{"formula": "ilmenite-type zinc metatitanate", "case": "carriers: electrons", "xc": "HSE06 with spin-orbit coupling where it matters, at 300 K", "electron density-of-states effective mass (HSE06) [m_e]": 12.05}
{"formula": "Al5ScC4O", "sg": "No. 160", "xc": "HSE06 with spin-orbit coupling where it matters, at 300 K", "electron density-of-states effective mass (HSE06) [m_e]": 1.04}
{"formula": "ScSbS3", "sg": "No. 62", "case": "carriers: electrons", "xc": "HSE06 with spin-orbit coupling where it matters, at 300 K", "electron density-of-states effective mass (HSE06) [m_e]": 0.78}
{"formula": "Sn2HfCa3N6", "sg": "No. 164", "xc": "HSE06 with spin-orbit coupling where it matters, at 300 K", "electron density-of-states effective mass (HSE06) [m_e]": 1.94}
{"formula": "HgBiSbS4", "sg": "No. 12", "xc": "DFT-HSE06", "electron density-of-states effective mass (HSE06) [m_e]": 0.42, "electron Fermi-surface complexity factor calculated with the HSE06 hybrid functional": 1, "effective mass m* of electrons along the axis of smallest mass from the HSE06 hybrid functional [m_e]": 0.30, "me* (HSE06, heaviest direction) [m_e]": 0.89, "min[E_CB2(k) − E_CB1(k)] for k near the CBM (HSE06) [eV]": 0.55, "assured Nv*K* for electrons (HSE06)": 1}
{"formula": "InSiPS", "sg": "No. 36", "xc": "HSE06 with spin-orbit coupling where it matters, at 300 K", "electron density-of-states effective mass (HSE06) [m_e]": 0.57}
{"formula": "ScAsSe2S", "sg": "No. 176", "case": "carriers: electrons", "xc": "HSE06 with spin-orbit coupling where it matters, at 300 K", "electron density-of-states effective mass (HSE06) [m_e]": 1.88}
{"formula": "Cd3Zn2TeSe4", "sg": "Imm2", "xc": "HSE06 with spin-orbit coupling where it matters, at 300 K", "electron density-of-states effective mass (HSE06) [m_e]": 0.12}
{"formula": "Sc2GeSe4", "sg": "R-3m", "xc": "HSE06 with spin-orbit coupling where it matters, at 300 K", "electron density-of-states effective mass (HSE06) [m_e]": 0.81}
{"formula": "AlScCO", "sg": "No. 166", "xc": "HSE06 with spin-orbit coupling where it matters, at 300 K", "electron density-of-states effective mass (HSE06) [m_e]": 1.61}
{"formula": "HgGeS", "sg": "Pmn21", "case": "carriers: electrons", "xc": "HSE06 with spin-orbit coupling where it matters, at 300 K", "electron density-of-states effective mass (HSE06) [m_e]": 0.05}
{"formula": "NaCl-type tin(II) telluride", "xc": "HSE06 with spin-orbit coupling where it matters, at 300 K", "electron density-of-states effective mass (HSE06) [m_e]": 0.27}
{"formula": "titanium trisulfide", "sg": "No. 11", "xc": "HSE06 with spin-orbit coupling where it matters, at 300 K", "electron density-of-states effective mass (HSE06) [m_e]": 1.12}
{"formula": "OsAs4", "sg": "No. 14", "case": "carriers: electrons", "xc": "HSE06 with spin-orbit coupling where it matters, at 300 K", "electron density-of-states effective mass (HSE06) [m_e]": 0.35}